{"compound": "Ag2In", "space_group": "Cmcm", "method": "GGA-PBEsol", "remark": "doubtful: the k-mesh, or the interpolation on it, may be too coarse", "lowest zone-center optical phonon frequency (negative if imaginary) [cm-1]": 65.55}
{"compound": "La2CoNiS6", "space_group": "R-3", "method": "optB88-vdW+SOC", "density of states within about 0.2 eV of the Fermi energy [states/eV per atom]": 0.597}
{"compound": "Ag2O", "space_group": "Pnma", "method": "MACE-MPA-0 (machine-learned potential)", "ΔHf [eV/atom]": -0.05, "experimental value": "Ag2O (Pn-3m): formation enthalpy = -30.6 kJ/mol (298 K)"}
{"compound": "Ga3AlBAs5", "space_group": "Imm2", "method": "PET-MAD-S 1.6 (machine-learned potential)", "shear modulus (VRH average) [GPa]": 50.44, "Hill-averaged Young's modulus [GPa]": 123.3, "Poisson's ratio from the Hill-averaged bulk and shear moduli": 0.223, "theoretical Vickers hardness (Hv, empirical model) [GPa]": 7.617, "polycrystalline P-wave velocity [km s⁻¹]": 5.342, "polycrystalline shear wave velocity [km s⁻¹]": 3.192}